Simulation summary

crystal & symmetry & case & theory & result \\
\hline
YPt$_{5}$Pd$_{2}$ & Pbam & Cu incorporated on the Pd sublattice (Cu$_\text{Pd}$), 1 in 8 & DFT-r2SCAN & average DOS within approximately ±0.4 eV of the Fermi level 0.920 states/eV per atom \\
Mg$_{4}$RhAu$_{2}$Ag & R$\bar{3}$m & Cd incorporated on the Mg sublattice (Cd$_\text{Mg}$) (next to 3 Ag, 4 Au, 6 Mg and 1 Rh), 1 in 16 & DFT-PBEsol & average DOS within approximately ±0.4 eV of the Fermi level 0.326 states/eV per atom \\
FrGaS$_{2}$ (100) surface & C2/c & 10.3 Å film & TASK & EA 1.07 eV \\
Cs$_{2}$SiH$_{2}$F$_{4}$ (010) surface & C2/m & 8.8 Å film & N12-SX & computed E$_{gap}$ 4.97 eV \\